First-principles data

LaMnGe (P4/nmm, tetragonal), -2% uniaxial strain along [001] by PBEsol => net magnetic moment μ 0.6 μB/atom
Ru2Co2Ni5 (C2/m, monoclinic) by BEEF-vdW => net magnetic moment μ 0.6 μB/atom
CaCo3CuB (P6/mmm, hexagonal), +0.75% biaxial strain in the (0001) plane by PBEsol => net magnetic moment μ 0.4 μB/atom
RuNi5 (Amm2, orthorhombic), +3.6% biaxial strain in the (010) plane by LDA => net magnetic moment μ 0.6 μB/atom
TiVCr2N4 (Pmmm, orthorhombic), at 6 GPa by PBEsol+SOC (remark: doubtful) => net magnetic moment μ 0.5 μB/atom
KTlInTiCl6 (R3), +2% biaxial strain in the (11-20) plane by r²SCAN => net magnetic moment μ 0.1 μB/atom
Rh3Ag2In (P4/mmm, tetragonal) by PBEsol => net magnetic moment μ 0.2 μB/atom
CrAs2 (Pnn2, orthorhombic), at 7.5 GPa by HSE06 => net magnetic moment μ 0.0 μB/atom
MgVF6 (C2/m, monoclinic), C2/m order with 100% unlike pairs by r²SCAN => net magnetic moment μ 0.1 μB/atom
Heusler Co2FeIn by HSEsol => net magnetic moment μ 1.6 μB/atom
Mn2AgAl3 (P4/mmm), -4.5% uniaxial strain along [001] by r²SCAN => net magnetic moment μ 1.0 μB/atom
Mn4HgO5 (I4/m, tetragonal), on the lattice of Cd4HgO5 by PBEsol => net magnetic moment μ 1.9 μB/atom
Cu2CrBr6 (R3), on the lattice of Cu2CrCl6 by rev-vdW-DF2 => net magnetic moment μ 0.2 μB/atom
Sc2CoNiO6 (P2_1/c, monoclinic) by N12 => net magnetic moment μ 0.1 μB/atom
CeMn3B2 (P6/mmm, hexagonal) by r²SCAN (remark: doubtful) => net magnetic moment μ 1.0 μB/atom
rutile VO2 (P42/mnm) by LDA => net magnetic moment μ 0.3 μB/atom
LuFeNO (P4/mmm, tetragonal), spins 90° spiral by HSE06 => net magnetic moment μ 0.0 μB/atom
Ba3Ta2CrO9 (P-3m1), -1% uniaxial strain along [0001] by HSE06 => net magnetic moment μ 0.1 μB/atom
HfCr2C2 (R-3m, rhombohedral), on the lattice of HfW2C2 by MS-PBEl => net magnetic moment μ 0.9 μB/atom
TaMnRhPt (Pmmm, orthorhombic), spins up-up-down by PBEsol+SOC => net magnetic moment μ 0.2 μB/atom
HfCr4Al3 (P4/mmm, tetragonal) by PBEsol => net magnetic moment μ 1.2 μB/atom
Ir3Co (I4/mmm, tetragonal) by HSE12s => net magnetic moment μ 0.7 μB/atom
AgMnInTe3 (Cm, monoclinic), spins up-up-down by LDA => net magnetic moment μ 0.3 μB/atom
Heusler-type Mn3Si, +1% biaxial strain in the (001) plane by MS-PBEl => net magnetic moment μ 0.8 μB/atom